Computed values

crystal, space group, system, functional, result
trigonal molybdenum(IV) selenide (MoSe2), "P-3m1, trigonal", constrained to the NbSe2 lattice, HSE06+D3(BJ), DOS within ~0.2 eV of E_F 0.287 states/eV per atom; mean carrier speed at the Fermi energy 4.393 10⁵ m/s
Ti2W2Cu3, P3m1, on the lattice of Ta2Ti2Cu3, r²SCAN+SOC, DOS within ~0.2 eV of E_F 0.839 states/eV per atom
tetragonal BaPd2Sb2, "I4/mmm, tetragonal", "ε_[100] = +3.6%, uniaxial", HSE06, DOS within ~0.2 eV of E_F 0.359 states/eV per atom
MgFePd6, P4/mmm, -, r2SCAN, DOS within ~0.2 eV of E_F 0.743 states/eV per atom; spin polarization near the Fermi level -26.61 %; largest local magnetic moment (spin contribution) 3.452 Bohr magnetons
tetragonal Ti5WRu4, "P4/mmm, tetragonal", external pressure of 8 GPa, vdW-DF3-opt1, DOS within ~0.2 eV of E_F 0.482 states/eV per atom
trigonal SrZn5Bi4, "P-3m1, trigonal", -, mTASK, DOS within ~0.2 eV of E_F 0.184 states/eV per atom
cubic Co7Al, "Fm-3m, cubic", -, v2-sregTM, DOS within ~0.2 eV of E_F 0.676 states/eV per atom; spin polarization near the Fermi level -40.10 %; largest local magnetic moment (spin contribution) 1.650 Bohr magnetons
monoclinic Sc3S4, "C2/m, monoclinic", "(010) biaxial strain, ε = -2.25%", PBEsol, DOS within ~0.2 eV of E_F 0.269 states/eV per atom; strain-induced change in total energy 10.25 meV atom⁻¹; half-trace of the in-plane stress tensor (compression negative) -3.782 GPa
trigonal Pt3S2Se2Te2, "P3m1, trigonal", "ε_[11-20] = +3%, uniaxial", LDA, DOS within ~0.2 eV of E_F 0.312 states/eV per atom
ZrWMn4, F-43m, -, PBEsol, DOS within ~0.2 eV of E_F 1.662 states/eV per atom
hexagonal PuIr3B2, "P6/mmm, hexagonal", -, r2SCAN, DOS within ~0.2 eV of E_F 0.384 states/eV per atom; spin polarization near the Fermi level 64.71 %; largest local magnetic moment (spin contribution) 4.935 Bohr magnetons
monoclinic BaSrCdLaTe4, "P2/m, monoclinic", -, rSCAN, DOS within ~0.2 eV of E_F 0.553 states/eV per atom